Simulation summary

compound, space group, system, method, remark, result, experiment
AgCuIn4, Cccm, "neutral In-on-Ag antisite defect, relative to the pure elements, supercell of 36 atoms", DFT (PBEsol), doubtful, E_form 0.7 eV, -
chalcopyrite-type zinc tin diphosphide, -, "Si on the P site, 1/16 substitution", r2SCAN meta-GGA, -, calculated maximum bandgap in the neighbourhood of the Fermi energy 0.927 eV; calculated energy gap between occupied and unoccupied states 0.000 eV, "undoped ZnSnP2 (chalcopyrite, I-42d): band gap 1.45 eV"
calcium manganese diphosphate, P-1, -, DFT-LDA, -, highest spin magnetic moment among all atomic sites 4.822 Bohr magnetons, -
Au3GaSr2, Pmm2, -, r2SCAN meta-GGA, -, average volume per atom 25 Å^3/atom, -